Relaxed structures from a DFT study of the ligand transfer F* + SiHCl(CH3)2 → H* + SiFCl(CH3)2, which hands H to a top Al atom (originally bonded to 5 F) on α-AlF3(01-12) at its fivefold site

They can include metastable forms and reference structures, such as a clean host or a free molecule. Learned potentials proposed many of the starting structures, and made any amorphous part.

A slab (Al48C2ClF144H7Si), relaxed in r2SCAN+rVV10 with the first 56 atoms held:
203
Lattice="13.872 0 0 0.5614 13.8607 0 0 0 27.5" pbc="T T F"
F 6.68 0.451 6
F 13.616 0.451 6.001
F 3.353 3.916 6
F 10.285 3.914 6.001
F 6.958 7.379 6.001
F 13.898 7.383 6
F 3.633 10.847 6
F 10.57 10.849 6
F 1.965 0.369 7.363
F 8.901 0.369 7.363
F 3.991 1.794 7.396
F 10.927 1.794 7.397
F 5.574 3.834 7.363
F 12.509 3.834 7.362
F 0.663 5.26 7.395
F 7.6 5.259 7.396
F 2.246 7.3 7.363
F 9.181 7.299 7.362
F 4.272 8.725 7.396
F 11.207 8.725 7.395
F 5.854 10.765 7.363
F 12.791 10.765 7.363
F 0.944 12.19 7.396
F 7.88 12.19 7.396
Al 0.153 0.141 7.579
Al 7.089 0.141 7.579
Al 3.762 3.606 7.579
Al 10.697 3.606 7.58
Al 0.434 7.072 7.579
Al 7.37 7.071 7.579
Al 4.042 10.536 7.579
Al 10.978 10.537 7.579
Al 3.605 0.18 7.966
Al 10.541 0.18 7.967
Al 0.277 3.646 7.966
Al 7.214 3.645 7.967
Al 3.886 7.111 7.966
Al 10.822 7.111 7.965
Al 0.559 10.576 7.966
Al 7.494 10.576 7.966
F 6.93 1.913 8.076
F 13.866 1.913 8.076
F 2.002 3.298 8.083
F 8.938 3.297 8.086
F 3.603 5.378 8.076
F 10.539 5.378 8.075
F 5.611 6.763 8.085
F 12.546 6.763 8.082
F 7.211 8.843 8.075
F 14.147 8.843 8.077
F 2.283 10.227 8.084
F 9.219 10.228 8.083
F 3.883 12.308 8.076
F 10.819 12.308 8.077
F 5.891 13.693 8.084
F 12.827 13.693 8.084
F 4.143 3.338 9.42
F 0.813 6.803 9.422
F 7.748 6.807 9.424
F 4.421 10.27 9.424
F 11.357 10.266 9.42
F 1.097 13.729 9.419
F 8.027 13.734 9.424
F 11.063 3.354 9.45
F 3.294 0.603 9.616
F 10.227 0.601 9.615
F 6.914 4.071 9.618
F 13.838 4.072 9.613
F 3.571 7.536 9.615
F 10.51 7.523 9.617
F 7.18 11 9.615
F 14.117 10.998 9.615
F 5.458 0.599 10.882
F 12.396 0.589 10.872
F 0.679 2.011 10.87
F 7.605 2.016 10.882
F 2.133 4.064 10.863
F 9.072 4.066 10.925
F 4.276 5.483 10.881
F 11.213 5.477 10.925
F 5.735 7.532 10.875
F 12.674 7.525 10.874
F 0.947 8.943 10.883
F 7.882 8.949 10.881
F 2.41 10.991 10.878
F 9.345 10.995 10.877
F 4.557 12.411 10.884
F 11.493 12.406 10.871
Al 0.275 0.274 11.131
Al 7.212 0.278 11.141
Al 3.882 3.742 11.135
Al 0.552 7.203 11.137
Al 7.488 7.209 11.141
Al 4.162 10.672 11.14
Al 11.097 10.671 11.136
Al 10.824 3.736 11.2
Al 10.681 0.273 11.347
Al 0.422 3.741 11.343
Al 4.024 7.211 11.35
Al 0.696 10.672 11.349
Al 3.746 0.28 11.352
Al 7.354 3.747 11.355
Al 10.959 7.209 11.353
Al 7.632 10.677 11.35
F 3.493 2.043 11.614
F 10.433 2.025 11.623
F 5.596 3.422 11.603
F 12.554 3.402 11.611
F 7.096 5.513 11.614
F 14.045 5.504 11.616
F 2.27 6.887 11.612
F 9.203 6.894 11.617
F 3.774 8.974 11.616
F 10.709 8.976 11.606
F 5.878 10.352 11.614
F 12.815 10.35 11.611
F 7.381 12.439 11.614
F 14.323 12.436 11.614
F 2.553 13.813 11.611
F 9.487 13.809 11.611
F 6.909 0.742 12.88
F 13.84 0.743 12.864
F 3.566 4.206 12.872
F 10.559 4.159 12.948
F 7.172 7.682 12.875
F 14.114 7.666 12.876
F 3.854 11.137 12.878
F 10.791 11.137 12.874
F 4.136 0.008 13.072
F 0.848 3.469 13.056
F 7.718 3.47 13.07
F 4.414 6.94 13.07
F 11.36 6.972 13.069
F 1.088 10.394 13.068
F 8.021 10.404 13.071
F 11.629 13.826 13.062
F 2.124 0.63 14.418
F 4.261 2.143 14.416
F 11.215 2.098 14.351
F 5.718 4.101 14.399
F 12.706 4.115 14.352
F 0.95 5.613 14.448
F 7.867 5.622 14.406
F 2.397 7.571 14.406
F 9.328 7.591 14.412
F 4.545 9.075 14.418
F 11.49 9.084 14.424
F 6.006 11.03 14.424
F 12.948 11.035 14.41
F 1.236 12.53 14.391
F 8.151 12.541 14.406
Al 0.384 0.404 14.505
Al 7.312 0.42 14.53
F 9.057 0.625 14.451
Al 3.981 3.881 14.519
Al 0.655 7.351 14.523
Al 7.587 7.354 14.522
Al 4.264 10.812 14.526
Al 11.203 10.818 14.522
Al 10.962 3.845 14.663
Al 3.887 0.397 14.915
Al 10.835 0.397 14.893
Al 0.553 3.855 14.881
Al 7.488 3.868 14.905
Al 4.16 7.328 14.909
Al 11.093 7.335 14.898
Al 0.838 10.794 14.904
Al 7.774 10.798 14.911
F 5.683 0.088 15.101
F 12.639 0.068 15.088
F 0.249 2.051 15.11
F 7.171 2.062 15.135
F 9.259 3.548 15.069
F 2.354 3.558 15.102
F 3.852 5.527 15.126
F 10.779 5.565 15.093
F 5.959 7.033 15.102
F 12.903 7.03 15.109
F 0.531 8.996 15.133
F 7.46 8.999 15.136
F 2.637 10.486 15.1
F 9.574 10.493 15.093
F 4.137 12.457 15.134
F 11.081 12.457 15.14
H 11.406 3.526 16.363
F 3.591 0.814 16.497
F 10.597 0.815 16.49
F 0.247 4.217 16.488
F 7.153 4.304 16.475
F 3.848 7.737 16.491
F 10.805 7.753 16.488
F 0.546 11.223 16.485
F 7.493 11.225 16.494
H 13.028 1.715 17.51
Si 11.462 3.555 17.907
H 11.242 6.013 17.981
H 12.937 5.488 18.116
C 12.607 2.19 18.395
Cl 9.521 3.194 18.428
C 11.911 5.266 18.41
H 12.074 1.428 18.962
H 13.43 2.589 18.99
H 11.836 5.332 19.499

A slab (Al48F143H), relaxed in r2SCAN+rVV10 with the first 56 atoms held:
192
Lattice="13.872 0 0 0.5614 13.8607 0 0 0 27.5" pbc="T T F"
F 6.68 0.451 6
F 13.616 0.451 6.001
F 3.353 3.916 6
F 10.285 3.914 6.001
F 6.958 7.379 6.001
F 13.898 7.383 6
F 3.633 10.847 6
F 10.57 10.849 6
F 1.965 0.369 7.363
F 8.901 0.369 7.363
F 3.991 1.794 7.396
F 10.927 1.794 7.397
F 5.574 3.834 7.363
F 12.509 3.834 7.362
F 0.663 5.26 7.395
F 7.6 5.259 7.396
F 2.246 7.3 7.363
F 9.181 7.299 7.362
F 4.272 8.725 7.396
F 11.207 8.725 7.395
F 5.854 10.765 7.363
F 12.791 10.765 7.363
F 0.944 12.19 7.396
F 7.88 12.19 7.396
Al 0.153 0.141 7.579
Al 7.089 0.141 7.579
Al 3.762 3.606 7.579
Al 10.697 3.606 7.58
Al 0.434 7.072 7.579
Al 7.37 7.071 7.579
Al 4.042 10.536 7.579
Al 10.978 10.537 7.579
Al 3.605 0.18 7.966
Al 10.541 0.18 7.967
Al 0.277 3.646 7.966
Al 7.214 3.645 7.967
Al 3.886 7.111 7.966
Al 10.822 7.111 7.965
Al 0.559 10.576 7.966
Al 7.494 10.576 7.966
F 6.93 1.913 8.076
F 13.866 1.913 8.076
F 2.002 3.298 8.083
F 8.938 3.297 8.086
F 3.603 5.378 8.076
F 10.539 5.378 8.075
F 5.611 6.763 8.085
F 12.546 6.763 8.082
F 7.211 8.843 8.075
F 14.147 8.843 8.077
F 2.283 10.227 8.084
F 9.219 10.228 8.083
F 3.883 12.308 8.076
F 10.819 12.308 8.077
F 5.891 13.693 8.084
F 12.827 13.693 8.084
F 4.14 3.339 9.423
F 11.075 3.34 9.424
F 0.812 6.804 9.423
F 7.749 6.806 9.424
F 4.421 10.27 9.424
F 11.356 10.272 9.427
F 1.092 13.733 9.424
F 8.028 13.735 9.425
F 3.294 0.602 9.616
F 10.231 0.596 9.618
F 6.901 4.069 9.616
F 13.838 4.069 9.614
F 3.575 7.534 9.616
F 10.509 7.535 9.614
F 7.186 10.998 9.616
F 14.119 10.998 9.616
F 5.457 0.596 10.881
F 12.393 0.594 10.881
F 0.668 2.013 10.88
F 7.604 2.015 10.882
F 2.13 4.061 10.873
F 9.065 4.064 10.877
F 4.278 5.481 10.883
F 11.214 5.481 10.879
F 5.74 7.529 10.879
F 12.675 7.525 10.878
F 0.95 8.944 10.882
F 7.887 8.946 10.884
F 2.411 10.991 10.878
F 9.35 10.991 10.885
F 4.557 12.41 10.884
F 11.492 12.408 10.905
Al 0.273 0.275 11.142
Al 7.21 0.277 11.143
Al 3.881 3.741 11.14
Al 10.817 3.741 11.144
Al 0.556 7.204 11.14
Al 7.491 7.206 11.142
Al 4.163 10.671 11.142
Al 11.1 10.667 11.147
Al 10.961 7.206 11.346
Al 3.744 0.278 11.354
Al 10.68 0.282 11.358
Al 0.418 3.742 11.35
Al 7.353 3.744 11.353
Al 4.027 7.209 11.353
Al 0.699 10.673 11.352
Al 7.635 10.675 11.353
F 3.494 2.041 11.614
F 10.428 2.044 11.612
F 5.599 3.42 11.61
F 12.536 3.419 11.609
F 7.103 5.509 11.614
F 14.041 5.506 11.614
F 2.273 6.885 11.612
F 9.209 6.884 11.612
F 3.776 8.973 11.615
F 10.715 8.966 11.618
F 12.818 10.346 11.611
F 5.881 10.35 11.612
F 7.385 12.438 11.615
F 14.321 12.436 11.615
F 2.552 13.814 11.611
F 9.488 13.817 11.615
F 6.902 0.742 12.879
F 13.84 0.739 12.878
F 3.571 4.204 12.875
F 10.51 4.208 12.875
F 7.185 7.675 12.879
F 14.118 7.669 12.876
F 3.852 11.134 12.879
F 10.793 11.104 12.892
F 4.132 0.004 13.072
F 11.072 0.03 13.079
F 0.817 3.466 13.064
F 7.743 3.469 13.069
F 4.421 6.94 13.071
F 11.354 6.934 13.07
F 1.088 10.398 13.071
F 8.027 10.405 13.072
F 2.116 0.617 14.424
F 9.054 0.632 14.421
F 4.258 2.138 14.407
F 11.185 2.177 14.449
F 5.722 4.087 14.406
F 12.679 4.114 14.394
F 0.958 5.604 14.4
F 7.846 5.607 14.399
F 9.338 7.522 14.425
F 2.403 7.565 14.404
F 4.542 9.074 14.424
F 6.005 11.023 14.402
F 12.939 10.994 14.412
F 1.199 12.534 14.416
F 8.149 12.541 14.413
Al 0.372 0.415 14.53
Al 7.312 0.419 14.53
Al 3.982 3.876 14.524
Al 10.926 3.935 14.541
Al 0.663 7.335 14.523
Al 7.587 7.343 14.529
F 11.454 9.049 14.514
Al 4.262 10.81 14.529
Al 11.196 10.801 14.547
Al 3.883 0.395 14.917
Al 10.817 0.416 14.923
Al 0.558 3.864 14.908
Al 7.484 3.866 14.915
Al 4.16 7.325 14.917
Al 11.102 7.264 14.906
Al 0.831 10.783 14.914
Al 7.764 10.798 14.912
F 5.684 0.098 15.099
F 12.616 0.109 15.104
F 0.254 2.064 15.127
F 7.193 2.065 15.134
F 2.357 3.555 15.099
F 9.285 3.612 15.106
F 3.861 5.524 15.124
H 10.836 5.489 15.099
F 5.961 7.034 15.108
F 12.906 6.993 15.088
F 0.531 8.977 15.133
F 7.482 8.991 15.126
F 2.632 10.491 15.099
F 9.563 10.504 15.115
F 4.145 12.453 15.136
F 11.089 12.458 15.123
F 3.592 0.819 16.496
F 10.514 0.8 16.509
F 0.264 4.294 16.485
F 7.17 4.29 16.49
F 10.784 7.509 16.515
F 3.851 7.737 16.495
F 0.528 11.199 16.493
F 7.452 11.214 16.489
